DFT results

We ran HSE06 on Cd1 Li1 Rb1 Te2 [I-4m2] and found that its theoretical band gap is 2.24 eV.

We ran r2SCAN on ordered Sc₀.₂₅Ga₀.₂₅Al₀.₅N [R3m] ((0001) in-plane biaxial strain of +2.25%) and found that its strain normal to the (0001) plane is -1.004 %.

We ran HISS on Ba2 La1 O6 Ru1 [R-3] (+1.5% biaxial strain in (0001), no Poisson relaxation) (remark: not the ground state) and found that its theoretical band gap is 3.24 eV.

When Nb5Mn [P4/mmm] is calculated with HSE06, the density of states within about 0.4 eV of the Fermi level is 0.778 states/eV per atom.

When 2H delafossite CuAlO₂ ((11-20) in-plane biaxial strain of -2%) is calculated with HSE06, the theoretical smallest direct gap is 3.916 eV.

We ran MACE-MPA-0 (machine-learned potential) on Al2 Co2 Si1 [P-3m1] (+1% axial strain in the [0001] direction) and found that its energy relative to the unstrained cell is 1.099 meV/atom and its uniaxial stress, positive in tension is 2.682 GPa.

When Al2B3N5 [I-4m2] (+1% biaxial strain in the (100) plane) is calculated with HSE06, the lattice constant c is 20.25 Å, the density is 3.412 g/cm³, the mean distance to the nearest neighbour is 1.683 Å, the shortest distance from Al to its first shell of neighbours is 1.823 Å, the longest distance from Al to its first shell of neighbours is 1.839 Å and the strain normal to the (100) plane is -0.303 %.

When Al1 P1 Si1 [P3m1] ((0001) in-plane biaxial strain of -4.5%) is calculated with HSE06, the theoretical band gap is 1.04 eV.

We ran HSE03+SOC on Ag1 Co1 Sn2 [P-3m1] and found that its density of states within about 0.2 eV of the Fermi level is 0.478 states/eV per atom and its mean Fermi velocity is 7.393 10⁵ m/s.

We ran BEEF-vdW on Mg1 S2 Sc1 [R-3m] and found that its energy of formation is -1.64 eV per atom.

We ran LDA on Ga2 Sb1 Se1 [P4/mmm] (remark: doubtful) and found that its mean Fermi velocity is 9.370 10⁵ m/s.

We ran PBEsol on Ni2As [P4/nmm] (on the lattice of Cu2As) and found that its theoretical band gap is 0.00 eV.

When Au1 C2 S1 Ta4 [P-6m2] is calculated with MACE-MPA-0 (machine-learned potential) (remark: doubtful: it relaxed to a cell whose proportions differ from the given one's by over 8%), the bulk modulus is 189 GPa.

When Cl1 Li4 N1 [R-3m] ((0001) in-plane biaxial strain of +1%) is calculated with rev-vdW-DF2, the mean electron mass is 0.39 electron masses.

When Al1 C2 O6 Rb1 [R-3] is calculated with SevenNet-0 (machine-learned potential), the elastic constant C44 is 13.09 GPa, the Poisson's ratio (Hill average) is 0.249, the longitudinal speed of sound in a polycrystal is 5.231 km/s, the transverse speed of sound in a polycrystal is 3.023 km/s and the elastic Debye temperature is 427.3 K.

We ran r2SCAN on Ge1 Pd1 Se4 [P2/m] and found that its density of states within about 0.2 eV of the Fermi level is 0.119 states/eV per atom.